Calculated properties

Calculations on Ti₅W₃In₂ [R3̄m, No. 166] with DFT-r2SCAN yield a ρ_calc of 10.05 g/cc, an E_hull (compound itself excluded from the hull) of 125 meV per atom, an atomisation energy per atom of 5.27 eV/atom and a total density of states (TDOS) at EF of 0.86 per eV per atom.

With DFT-r2SCAN, we obtain for Ba₂CuTe₃ [P1̄, No. 2] a ρ_calc of 5.33 g/cc, an E_hull (compound itself excluded from the hull) of 33 meV per atom, an atomisation energy per atom of 3.87 eV/atom and a total density of states (TDOS) at EF of 0.11 per eV per atom.

Calculations on Y5C [C2/m] with DFT-r2SCAN yield a ρ_calc of 4.38 g/cc, an E_hull (compound itself excluded from the hull) of 58 meV per atom, an atomisation energy per atom of 4.85 eV/atom and a total density of states (TDOS) at EF of 0.61 per eV per atom.

With r²SCAN+rVV10, we obtain for Pt₂In₂Te₅ [P2/m, No. 10] a ρ_calc of 7.19 g/cc, an E_hull (compound itself excluded from the hull) of 110 meV per atom, an atomisation energy per atom of 3.68 eV/atom and a total density of states (TDOS) at EF of 0.14 per eV per atom.